Simulation summary

hexagonal InS (space group P6_3/mmc) | the study of doping limits (r2SCAN+rVV10, against HSE06's band edges) | p-type Fermi-level pinning energy above the valence-band maximum: 0.12 eV | n-type doping limit (E_CBM − EF): -0.76 eV
CuAlTe2 (space group I-42d) | the study of doping limits (r2SCAN, against HSE06's band edges) | p-type Fermi-level pinning energy above the valence-band maximum: -0.31 eV | n-type doping limit (E_CBM − EF): 1.30 eV
tetragonal ordered CdSn0.5Si0.5P2 (space group I-4) | the study of doping limits (r2SCAN+rVV10, against HSE06's band edges) | p-type Fermi-level pinning energy above the valence-band maximum: 0.30 eV | n-type doping limit (E_CBM − EF): 0.342 eV
hexagonal Y2ScGa3O9 (space group P6_3cm) | the study of doping limits (r2SCAN, against HSE06's band edges) | p-type Fermi-level pinning energy above the valence-band maximum: 1.50 eV | n-type doping limit (E_CBM − EF): -0.02 eV
monoclinic Bi2MgSnO6 (space group P2_1/c) | the study of doping limits (r2SCAN+rVV10, against HSE06's band edges) | p-type Fermi-level pinning energy above the valence-band maximum: 1.09 eV | n-type doping limit (E_CBM − EF): 2.11 eV
tetragonal Y2Ge2O7 (space group P4_12_12) | the study of doping limits (r2SCAN, against HSE06's band edges) | p-type Fermi-level pinning energy above the valence-band maximum: 1.93 eV | n-type doping limit (E_CBM − EF): 0.97 eV
monoclinic GeP | the study of doping limits (r2SCAN+rVV10, against HSE06's band edges) | p-type Fermi-level pinning energy above the valence-band maximum: -0.34 eV | n-type doping limit (E_CBM − EF): 0.13 eV
orthorhombic Zn2GaO2N (space group Cmc2_1) | the study of doping limits (r2SCAN, against HSE06's band edges) | p-type Fermi-level pinning energy above the valence-band maximum: 2.26 eV | n-type doping limit (E_CBM − EF): -0.73 eV
orthorhombic Cd2SbI (space group Pna2_1) | the study of doping limits (r2SCAN+rVV10, against HSE06's band edges) | p-type Fermi-level pinning energy above the valence-band maximum: 0.36 eV
tetragonal Ca3Ga2N4 (space group I4_1/acd) | the study of doping limits (r2SCAN, against HSE06's band edges) | p-type Fermi-level pinning energy above the valence-band maximum: 0.87 eV | n-type doping limit (E_CBM − EF): 0.99 eV | lower of the n-type and p-type doping limits: 0.87 eV
tetragonal BaO2 (space group I4/mmm) | the study of doping limits (r2SCAN, against HSE06's band edges) | p-type Fermi-level pinning energy above the valence-band maximum: 0.20 eV
trigonal GaSiTe (space group P-3m1) | the study of doping limits (r2SCAN+rVV10, against HSE06's band edges) | p-type Fermi-level pinning energy above the valence-band maximum: -0.48 eV | n-type doping limit (E_CBM − EF): 0.25 eV
tetragonal GaSiO3 (space group I4_1/a) | the study of doping limits (r2SCAN, against HSE06's band edges) | p-type Fermi-level pinning energy above the valence-band maximum: 2.59 eV | n-type doping limit (E_CBM − EF): 1.70 eV
Ba2In2O5 (space group Ima2) | the study of doping limits (r2SCAN, against HSE06's band edges) | p-type Fermi-level pinning energy above the valence-band maximum: 0.23 eV | n-type doping limit (E_CBM − EF): -0.33 eV
chalcopyrite ZnGeP2 | the study of doping limits (r2SCAN, against HSE06's band edges) | p-type Fermi-level pinning energy above the valence-band maximum: -0.15 eV | n-type doping limit (E_CBM − EF): 0.23 eV
tetragonal Ga2SnTe (space group I-42d) | the study of doping limits (r2SCAN+rVV10, against HSE06's band edges) | p-type Fermi-level pinning energy above the valence-band maximum: -0.16 eV | n-type doping limit (E_CBM − EF): 0.167 eV
rhombohedral ErBiO3 (space group R3c) | the study of doping limits (r2SCAN, against HSE06's band edges) | p-type Fermi-level pinning energy above the valence-band maximum: 1.27 eV
monoclinic Ta3O6N (space group Cm) | the study of doping limits (r2SCAN, against HSE06's band edges) | p-type Fermi-level pinning energy above the valence-band maximum: 3.22 eV
orthorhombic Cu2ZnIn2S5 (space group C222_1) | the study of doping limits (r2SCAN, against HSE06's band edges) | p-type Fermi-level pinning energy above the valence-band maximum: 0.22 eV | n-type doping limit (E_CBM − EF): 0.123 eV
α-ZnAl2S4 | the study of doping limits (r2SCAN, against HSE06's band edges) | p-type Fermi-level pinning energy above the valence-band maximum: 1.08 eV | n-type doping limit (E_CBM − EF): 0.35 eV | larger of the doping-limit offsets EC − E_lim(n) and E_lim(p) − EV: 1.08 eV
cubic Cd3BeS4 (space group P-43m) | the study of doping limits (r2SCAN+rVV10, against HSE06's band edges) | p-type Fermi-level pinning energy above the valence-band maximum: 0.11 eV
cubic Ba2AuBi (space group Fm-3m) | the study of doping limits (r2SCAN, against HSE06's band edges) | p-type Fermi-level pinning energy above the valence-band maximum: 0.37 eV
ilmenite-type ZnSnO3 (space group R-3) | the study of doping limits (r2SCAN, against HSE06's band edges) | p-type Fermi-level pinning energy above the valence-band maximum: 2.04 eV | n-type doping limit (E_CBM − EF): -0.63 eV
monoclinic NdTa3O9 (space group P2_1/m) | the study of doping limits (r2SCAN, against HSE06's band edges) | p-type Fermi-level pinning energy above the valence-band maximum: 2.22 eV